DFT results

Compound; Symmetry; Theory; Result
NaHgBS3; P-6c2; r2SCAN+rVV10; "lowest optical vibration 34 cm⁻¹; highest vibration at Γ, with the longitudinal shift 882 cm⁻¹; total width of the hyperbolic ranges 93 cm⁻¹"
palladium thiophosphate; P-3m1; r2SCAN+rVV10; "lowest optical vibration 80 cm⁻¹; highest vibration at Γ, with the longitudinal shift 749 cm⁻¹"
Hg2Sn3S8; C2/m; r2SCAN+rVV10; "lowest optical vibration 41 cm⁻¹; highest vibration at Γ, with the longitudinal shift 357 cm⁻¹"
Na3BN2; C2/m; r2SCAN+rVV10; "lowest optical vibration 79 cm⁻¹; highest vibration at Γ, with the longitudinal shift 1758 cm⁻¹; total width of the hyperbolic ranges 252 cm⁻¹"